{"compound": "clean (001) surface of C54-phase TiSi2 compared with an amorphous SiO2 surface bearing 4.1 OH/nm²", "system": "initial uptake of tricarbonyl(trimethylenemethane)ruthenium after the inhibitor acetylacetone (enol) (100 Pa; a layer with a one-molecule gap in each cell wherever it stays), precursor partial pressure 10 Pa", "method": "transition-state theory on r²SCAN+rVV10 (no better than guessing on published processes)", "remark": "this method missed its lab check on sticking probabilities; first steps on ideal surfaces, not a film's selectivity; one patch of a glass that a learned potential made; the limits are for a further step that takes 1 s or no time; the reference surface relaxed to a lower form; the slab has a lower form; this approach missed its lab check on selectivity; uptake on TiSi2(001) is rough", "lower bound on log₁₀(r_TiSi2(001)/r_SiO2) at 250 °C": 7.2, "lower bound on log₁₀(r_TiSi2(001)/r_SiO2) at 350 °C": 5.7, "upper limit of the base-10 logarithm of the uptake rate on TiSi2(001) relative to SiO2 at 250 °C": 8.7, "upper limit of the base-10 logarithm of the uptake rate on TiSi2(001) relative to SiO2 at 350 °C": 10.3}